Li$_2$Si$_2$O$_5$ [C2, no. 5] | HSE06 | computed direct band gap 6.86 eV
MnCl$_2$ [P2/m, no. 10] | r2SCAN+U | volume 22.9 Å^3/atom
TlCrTe$_2$ [P$\bar{3}$m1, no. 164] | r²SCAN | maximum local magnetic moment 3.27 Bohr magnetons | magnetization 0.31 T | Fermi-level spin polarization magnitude 71 % | energy by which FM order is favored over the best competing order 0.0 meV per magnetic atom
LiCr(CN$_2$)$_2$ [Pnnm, no. 58] | PBE | heat of formation -0.28 eV per atom
Na$_8$SnO$_6$ [R$\bar{3}$, no. 148] | r2SCAN+rVV10 | gravimetric capacity from sodium released in the initial oxidation step 202 mAh/g | Q$_{red}$ (first step, Na uptake) 134 mAh/g
TlLu$_2$CuS$_4$ [R3m, no. 160] | HSE06 | computed energy gap 1.96 eV
Ir$_3$Pt$_2$B$_3$ [P3m1, no. 156] | r²SCAN | modulus of rigidity (G) 34.9 GPa | Young modulus 100 GPa
BaHgGa [P63/mmc] | r2SCAN+rVV10 | heat of formation -0.52 eV per atom
Ta$_3$WOs$_4$B$_2$ [P4/mbm, no. 127] | PBE | heat of formation -0.33 eV per atom
Sr$_2$FeO$_3$F [P4/mmm, no. 123] | r2SCAN+U | mass per unit volume 4.96 g/cm^3 | energy above the convex hull of competing phases 76 meV atom⁻¹
InGaTe2 [P-6m2] | r²SCAN | mass per unit volume 5.27 g/cm^3 | cohesive energy 2.89 eV per atom
TiP$_2$O$_6$ [R$\bar{3}$, no. 148] | r²SCAN | heat of formation -2.58 eV per atom
Sr$_3$SnSe$_4$ [R3m, no. 160] | DD-RSH-CAM with spin-orbit coupling | computed lowest direct band-to-band transition energy minus band gap in DD-RSH-CAM 0.00 eV
PbPoS$_3$ [Pnma, no. 62] | HSE06 | computed energy gap 1.38 eV
Tl$_2$MnPdF$_6$ [P4/mmm, no. 123], transition: Néel | PBE force theorem, Monte Carlo | Néel temperature from the magnetic force theorem 514 K
Ca7La2Os [P21/m] | r²SCAN | volume 40.9 Å^3/atom
Cs2Li3InS4 [I-42d] | HSE06 | computed direct band gap 3.78 eV
cinnabar-type HgSe | r2SCAN+rVV10 | compression modulus 26 GPa; vs experiment: HgSe (F-43m): bulk modulus 53.8 GPa
NaReO$_4$ [Cmcm, no. 63] | HSE06 | computed energy gap 5.94 eV
Ra$_2$GaO$_3$Cl [P4/nmm, no. 129] | r²SCAN | net magnetic moment μ 0.00 μ_B/atom
stannite-type Cu$_2$MnSnS$_4$ | r²SCAN | heat of formation -0.60 eV per atom
SnSiN$_2$ [Ima2, no. 46] | r²SCAN | net magnetic moment μ 0.00 μ_B/atom
SrYbF$_4$ [I4$_1$/amd, no. 141] | r²SCAN | volume 15.2 Å^3/atom
MgAl$_2$GeO$_6$ [R3, no. 146] | r²SCAN | mass per unit volume 4.55 g/cm^3 | energy above the convex hull of competing phases 33 meV atom⁻¹ | cohesive energy 5.78 eV per atom